Crystal	Symmetry	Theory	Electrons per atom (filled shells, Pd 4d)	Band centre from the Fermi level (filled shells, Pd 4d) [eV]	Electrons per atom (filled shells, Cu 3d)	Band centre from the Fermi level (filled shells, Cu 3d) [eV]	Electrons per atom (filled shells, Zn 3d)	Band centre from the Fermi level (filled shells, Zn 3d) [eV]
PdCu5Zn4	C2/m	r2SCAN meta-GGA	9.6	-3.48	9.8	-3.23	10	-7.73